compound	system	theory	remark	isotropic hfcc a(³¹P) [MHz]	³¹P dipolar HFC A$_{dip}$ (A∥ = A$_{iso}$ + 2A_dip) [MHz]
cubic gallium monophosphide	Si$_{\mathrm{P}}$, charge 0, spin 1/2, about Cs symmetry, nucleus: P with 4 Ga at 2.36 to 2.37 Å, 3.88 Å from the atom with the most spin, mean of 2 alike	HSE06	probably depends on the cell's size; sensitive to the k-mesh; the isotropic part lacks core polarization	17.5	21.3